Computed values

Compound, Case, Functional, Remark, Mean initial-state Mo 3d binding-energy shift (relative to the mean line inside the monolayer MoS2) [eV], Lowest initial-state Mo 3d binding-energy shift (relative to the mean line inside the monolayer MoS2) [eV], Highest initial-state Mo 3d binding-energy shift (relative to the mean line inside the monolayer MoS2) [eV]
a-SiO2/ML-MoS2, model's 16 Mo atoms bonded to six S in the monolayer MoS2 in a stack, PBEsol on HSE06+D3(BJ) geometries, atoms' shifts narrowly missed their lab check; one small model of the interface, 0.00, -0.04, 0.04